First-principles data

YAg5S4 (Immm) by hybrid DFT (HSE06) → calculated min. direct gap 1.21 eV, calculated energy gap including spin-orbit interaction 1.09 eV
YAlC (Cmcm) by r2SCAN+rVV10 → elastic stiffness C44 30.3 GPa, elastic stiffness C55 93.7 GPa, elastic stiffness C66 114 GPa
NaCoH2BP2O9 (P2_1/c) by r2SCAN+U → electron DOS mass mde 20 m_e, effective DOS Nc (T = 300 K) 2.3e+21 per cm³, splitting between the lowest CB and the next like-spin CB 0.00 eV, spin splitting between the conduction band edges 1.26 eV, effective mass of holes 19 m_e, mh* (DOS) 8.0 m_e
Mg2Cu2Ge (C2/c) by DFT (r2SCAN) → ⟨V_Bader⟩(Mg) 6.2 Å³, ⟨V_Bader⟩(Cu) 20.0 Å³, ⟨V_Bader⟩(Ge) 27.0 Å³
Zr3Cu4Sn6 (I4/mmm) by DFT (r2SCAN) → enthalpy of formation -0.2 eV atom⁻¹
Ag5BiS5 (C2/m) by DFT (r2SCAN) → atomic volume 21 Å3/atom
Ra2TcF8 (C2/m) by hybrid DFT (HSE06) → calculated min. direct gap 5.44 eV
Zr2MoO4(PO4)2 (Pbcn) by DFT (r2SCAN) → bulk/shear modulus ratio 1.86, longitudinal elastic wave velocity (vl) 5.90 km s⁻¹, sound velocity vT (shear mode) 3.30 km s⁻¹, average speed of sound 3.67 km s⁻¹, Debye temperature 436 K, minimum lattice thermal conductivity 1.1 W/mK